Task: estimate the HSE06 result for Sc on Al's site next to Y on Al's site in wurtzite AlN [P63mc] (charge -1, spin 1/2, about C1 symmetry, nucleus: Sc with 4 N at 2.04 to 2.11 Å, part of the defect and with the most spin) (remark: transition-metal guests' couplings missed their lab check; the orbital term is left out, and may be large).
Answer: Fermi contact hyperfine coupling of ⁴⁵Sc 58.7 MHz and axial anisotropic part b of the scandium-45 hyperfine tensor (A∥ = a + 2b) 33.7 MHz

Q: What does DD-PBE0 on HSE06 geometries give for substitutional fluorine on the oxygen site neighboring substitutional scandium on the hafnium site in o-HfO2 [No. 29] (charge +1, spin 1/2, on the O site with 3 Hf at a mean 2.10 Å, about C1 symmetry, nucleus: Sc with 6 O at 2.08 to 2.27 Å and 1 F at 2.15 Å, part of the defect, 2.27 Å from the atom with the most spin) (remark: transition-metal guests' couplings missed their lab check; a lower, rearranged state exists; the electron may be partly the host's own)?
A: The Fermi contact hyperfine coupling of ⁴⁵Sc is -8.34 MHz and the axial anisotropic part b of the scandium-45 hyperfine tensor (A∥ = a + 2b) is 0.89 MHz.